DFT results

With r2SCAN, we obtain for AuLa₂Ni (Pmc2₁) a mean atoms-in-molecules (AIM) basin volume for La of 24.2 Å³, a mean atoms-in-molecules (AIM) basin volume for Ni of 23.3 Å³ and a mean atoms-in-molecules (AIM) basin volume for Au of 29.6 Å³.

Calculations on K₂MgSiTe₄ (I4̄2m) with r2SCAN+rVV10 yield a mean atoms-in-molecules (AIM) basin volume for K of 21.4 Å³, a mean atoms-in-molecules (AIM) basin volume for Mg of 7.7 Å³, a mean atoms-in-molecules (AIM) basin volume for Si of 16.1 Å³ and a mean atoms-in-molecules (AIM) basin volume for Te of 47.8 Å³.

Calculations on GaMo₃Ti₄ (Pmmm) with r2SCAN yield a mean atoms-in-molecules (AIM) basin volume for Ti of 10.6 Å³, a mean atoms-in-molecules (AIM) basin volume for Mo of 21.2 Å³ and a mean atoms-in-molecules (AIM) basin volume for Ga of 19.7 Å³.

Calculations on Au₂Ca₄Rh (R3̄m) with r2SCAN yield a mean atoms-in-molecules (AIM) basin volume for Ca of 15.2 Å³, a mean atoms-in-molecules (AIM) basin volume for Rh of 30.3 Å³ and a mean atoms-in-molecules (AIM) basin volume for Au of 43.2 Å³.

Calculations on FeNi₃ (R3̄m) with r2SCAN yield a mean atoms-in-molecules (AIM) basin volume for Fe of 10.6 Å³ and a mean atoms-in-molecules (AIM) basin volume for Ni of 10.9 Å³.

Calculations on NiTi₅Zn₄ (P4/mmm) with r2SCAN yield a mean atoms-in-molecules (AIM) basin volume for Ti of 11.8 Å³, a mean atoms-in-molecules (AIM) basin volume for Ni of 16.9 Å³ and a mean atoms-in-molecules (AIM) basin volume for Zn of 18.4 Å³.

With r2SCAN, we obtain for Y5Co4Si10 (P4/mbm) a mean atoms-in-molecules (AIM) basin volume for Y of 14.2 Å³, a mean atoms-in-molecules (AIM) basin volume for Co of 14.6 Å³ and a mean atoms-in-molecules (AIM) basin volume for Si of 18.2 Å³.

With r2SCAN, we obtain for B₆Ni₃Tb₂ (Cmmm) a mean atoms-in-molecules (AIM) basin volume for Tb of 13.9 Å³, a mean atoms-in-molecules (AIM) basin volume for Ni of 11.4 Å³ and a mean atoms-in-molecules (AIM) basin volume for B of 9.0 Å³.

Calculations on Ag5Zn2Al4 (C2/m) with r2SCAN yield a mean atoms-in-molecules (AIM) basin volume for Ag of 20.5 Å³, a mean atoms-in-molecules (AIM) basin volume for Zn of 15.3 Å³ and a mean atoms-in-molecules (AIM) basin volume for Al of 12.2 Å³.

With r2SCAN+rVV10, we obtain for C20H30N4O10 (P-1) a mean atoms-in-molecules (AIM) basin volume for C of 7.4 Å³, a mean atoms-in-molecules (AIM) basin volume for H of 5.3 Å³, a mean atoms-in-molecules (AIM) basin volume for O of 17.7 Å³ and a mean atoms-in-molecules (AIM) basin volume for N of 10.8 Å³.

With r2SCAN, we obtain for AgLa₂Pd (P2₁/m) a mean atoms-in-molecules (AIM) basin volume for La of 25.0 Å³, a mean atoms-in-molecules (AIM) basin volume for Pd of 29.1 Å³ and a mean atoms-in-molecules (AIM) basin volume for Ag of 30.2 Å³.

With r2SCAN, we obtain for AsFe₅ (C2/m) a mean atoms-in-molecules (AIM) basin volume for Fe of 11.5 Å³ and a mean atoms-in-molecules (AIM) basin volume for As of 16.3 Å³.

Calculations on CoAuSnSe3 (Cmcm) with r2SCAN yield a mean atoms-in-molecules (AIM) basin volume for Co of 11.2 Å³, a mean atoms-in-molecules (AIM) basin volume for Au of 24.8 Å³, a mean atoms-in-molecules (AIM) basin volume for Sn of 20.3 Å³ and a mean atoms-in-molecules (AIM) basin volume for Se of 24.7 Å³.

With r2SCAN+U, we obtain for CrO₄Sb (I4₁md) a mean atoms-in-molecules (AIM) basin volume for Cr of 7.8 Å³, a mean atoms-in-molecules (AIM) basin volume for Sb of 8.9 Å³ and a mean atoms-in-molecules (AIM) basin volume for O of 12.1 Å³.

Calculations on AlIn₂Zr (P4/mmm) with r2SCAN yield a mean atoms-in-molecules (AIM) basin volume for Zr of 17.3 Å³, a mean atoms-in-molecules (AIM) basin volume for In of 23.1 Å³ and a mean atoms-in-molecules (AIM) basin volume for Al of 18.8 Å³.

With r2SCAN, we obtain for Zr2Ru5GaB2 (P4/mbm) a mean atoms-in-molecules (AIM) basin volume for Zr of 12.2 Å³, a mean atoms-in-molecules (AIM) basin volume for Ru of 16.2 Å³, a mean atoms-in-molecules (AIM) basin volume for Ga of 12.3 Å³ and a mean atoms-in-molecules (AIM) basin volume for B of 7.7 Å³.

Calculations on Nb₂Se₆W (C2/m) with r2SCAN+rVV10 yield a mean atoms-in-molecules (AIM) basin volume for Nb of 12.9 Å³, a mean atoms-in-molecules (AIM) basin volume for W of 15.3 Å³ and a mean atoms-in-molecules (AIM) basin volume for Se of 26.1 Å³.

Calculations on AsS₃Y (Ama2) with r2SCAN+rVV10 yield a mean atoms-in-molecules (AIM) basin volume for Y of 15.7 Å³, a mean atoms-in-molecules (AIM) basin volume for As of 21.2 Å³ and a mean atoms-in-molecules (AIM) basin volume for S of 32.5 Å³.

Calculations on Rb6Si10O23 (P-62m) with r2SCAN yield a mean atoms-in-molecules (AIM) basin volume for Rb of 28.5 Å³, a mean atoms-in-molecules (AIM) basin volume for Si of 2.8 Å³ and a mean atoms-in-molecules (AIM) basin volume for O of 19.0 Å³.

Calculations on Ba2Au3Ga4Bi (P-4m2) with r2SCAN yield a mean atoms-in-molecules (AIM) basin volume for Ba of 26.3 Å³, a mean atoms-in-molecules (AIM) basin volume for Au of 28.2 Å³, a mean atoms-in-molecules (AIM) basin volume for Ga of 18.7 Å³ and a mean atoms-in-molecules (AIM) basin volume for Bi of 29.6 Å³.

Calculations on ScPd7Si2 (I4/mmm) with r2SCAN yield a mean atoms-in-molecules (AIM) basin volume for Sc of 10.0 Å³, a mean atoms-in-molecules (AIM) basin volume for Pd of 17.7 Å³ and a mean atoms-in-molecules (AIM) basin volume for Si of 10.2 Å³.

With r2SCAN, we obtain for hollandite-type BaO₁₂Ru₆ a mean atoms-in-molecules (AIM) basin volume for Ba of 24.9 Å³, a mean atoms-in-molecules (AIM) basin volume for Ru of 11.2 Å³ and a mean atoms-in-molecules (AIM) basin volume for O of 11.4 Å³.

With r2SCAN, we obtain for TmNi2Ge2 (I4/mmm) a mean atoms-in-molecules (AIM) basin volume for Tm of 15.3 Å³, a mean atoms-in-molecules (AIM) basin volume for Ni of 13.6 Å³ and a mean atoms-in-molecules (AIM) basin volume for Ge of 17.6 Å³.

With r2SCAN+rVV10, we obtain for W3MoSe4S4 (P-6m2) a mean atoms-in-molecules (AIM) basin volume for W of 13.3 Å³, a mean atoms-in-molecules (AIM) basin volume for Mo of 13.4 Å³, a mean atoms-in-molecules (AIM) basin volume for Se of 23.2 Å³ and a mean atoms-in-molecules (AIM) basin volume for S of 21.4 Å³.